r2SCAN gives AlGa$_2$Sb$_2$As (C222$_1$) a hole mass (harmonic mean over directions) of 0.134 m_e.
PBEsol+D3 gives BeLi$_2$SiTe$_4$ (P1) (ε$_{biax}$ = +4.5% in the (001) plane) (remark: doubtful) a hole mass (harmonic mean over directions) of 0.646 m_e.
r2SCAN predicts that AlGaY$_4$N$_6$ (C2/m) (fixed Y$_4$GaScN$_6$ cell) has a hole mass (harmonic mean over directions) of 0.475 m_e.
optPBE-vdW gives InCd$_2$SbO$_6$ (R3) a hole mass (harmonic mean over directions) of 2.512 m_e, a shear modulus (Hill average) of 59.72 GPa, a Young's modulus (Hill average) of 156.5 GPa, an elastic constant C11 of 253.3 GPa and an elastic constant C12 of 124.8 GPa.
PBEsol gives Al$_3$Ga$_2$N$_5$ (Imm2) (+4.5% shear, axes [001] and [100]) a hole mass (harmonic mean over directions) of 0.595 m_e, an energy relative to the unstrained cell of 11.40 meV/atom and a shear stress of 7.492 GPa.
HSE06+D3(BJ) predicts that C$_8$H$_8$N$_2$O$_2$ (C2/c) (pressure: 4.5 GPa) (remark: doubtful) has a hole mass (harmonic mean over directions) of 2.329 m_e.
r2SCAN+D4 gives CSe$_2$ (P4$_2$/mnm) (pressure: 3 GPa) (remark: doubtful) a hole mass (harmonic mean over directions) of 0.542 m_e.
GLLB-SC gives Ga$_6$PAs$_5$ (C2) (uniaxial strain ∥ [100]: +1%) a hole mass (harmonic mean over directions) of 0.130 m_e.
WC predicts that GaInS$_3$ (P6$_1$) (uniaxial strain ∥ [0001]: -4.5%) has a hole mass (harmonic mean over directions) of 1.540 m_e.
HSE06 gives InCdCsCl$_6$ (P312) (remark: doubtful) a hole mass (harmonic mean over directions) of 8.258 m_e.
PBEsol predicts that Bi$_3$Sr$_4$Li$_4$Sb (I4mm) (uniaxial strain ∥ [100]: +0.75%) has a hole mass (harmonic mean over directions) of 0.183 m_e, an energy relative to the unstrained cell of 0.291 meV/atom and a uniaxial stress, positive in tension of 0.439 GPa.
LDA gives IrRbS$_2$ (P$\bar{3}$m1) a hole mass (harmonic mean over directions) of 0.859 m_e, a shear modulus (Hill average) of 43.90 GPa, a Young's modulus (Hill average) of 112.2 GPa, an elastic constant C11 of 168.2 GPa and an elastic constant C12 of 62.98 GPa.
r2SCAN+rVV10 gives C$_{12}$H$_{36}$Cl$_{12}$O$_6$S$_6$Tc$_3$ (P$\bar{1}$) (remark: doubtful) a hole mass (harmonic mean over directions) of 5.342 m_e.
PBEsol predicts that Al$_5$In$_2$As$_6$P (R3m) has a hole mass (harmonic mean over directions) of 0.239 m_e.
Measurements on unstrained CdSe (P63mc) find a hole mass of 0.6 m_e. r2SCAN predicts that wurtzite CdSe (P6$_3$mc) ([1$\bar{1}$00] axis strained by +2.4%, remaining dimensions unchanged) has a hole mass (harmonic mean over directions) of 0.280 m_e, an energy relative to the unstrained cell of 3.684 meV/atom and a uniaxial stress, positive in tension of 1.692 GPa.
PBEsol predicts that SnSr$_6$O$_8$ (Fm$\bar{3}$m) has a hole mass (harmonic mean over directions) of 1.217 m_e, a shear modulus (Hill average) of 54.49 GPa, a Young's modulus (Hill average) of 136.4 GPa, an elastic constant C11 of 174.0 GPa and an elastic constant C12 of 50.15 GPa.
PBEsol gives HgAg$_2$SiS$_2$Te$_2$ (Aem2) a hole mass (harmonic mean over directions) of 0.187 m_e and a median energy of the optical transitions of 3.564 eV.
r2SCAN gives AgCuY$_2$Se$_4$ (Pm) (ε$_{biax}$ = -2.4% in the (001) plane) a hole mass (harmonic mean over directions) of 0.441 m_e, an energy relative to the unstrained cell of 9.761 meV/atom and a mean in-plane stress, positive in tension of -2.645 GPa.
LDA gives GaIn$_2$TeSe$_2$ (Cm) a hole mass (harmonic mean over directions) of 0.148 m_e.
PBEsol gives orthorhombic AgCNS (ε$_{biax}$ = +2% in the (001) plane) a hole mass (harmonic mean over directions) of 0.800 m_e, an energy relative to the unstrained cell of 0.896 meV/atom and a mean in-plane stress, positive in tension of 0.450 GPa.
PBEsol gives gamma-MgH2 (Pbcn) (+1.6% uniaxial strain along [010]) a hole mass (harmonic mean over directions) of 1.156 m_e, an energy relative to the unstrained cell of 0.488 meV/atom and a uniaxial stress, positive in tension of 1.102 GPa.
r2SCAN+D4 gives F (R-3m) (at 6 GPa) (remark: doubtful) a hole mass (harmonic mean over directions) of 2.991 m_e.
r2SCAN gives CaC$_4$O$_4$ (I4$_1$/amd) (uniaxial strain ∥ [100]: -1.6%) (remark: doubtful) a hole mass (harmonic mean over directions) of 3.044 m_e.
rVV10 gives Ge$_2$H$_{12}$B$_2$N$_2$ (P2$_1$/c) (pressure: 2 GPa) a hole mass (harmonic mean over directions) of 1.239 m_e.